Q: What does N12 give for Cd2Hg2ZnSe5 (I-4m2) (-1% uniaxial strain along [001])?
A: The computed bandgap is 0.00 eV.

Task: estimate the GW (G0W0 from r2SCAN) result for SnSi5N8 (I-4).
Answer: computed bandgap 5.02 eV

Q: What does HISS give for Y2TiAg6 (P6/mmm)?
A: The computed bandgap is 0.00 eV.

Q: What does GAM give for Eu2H3Cl (P-3m1)?
A: The computed bandgap is 1.02 eV.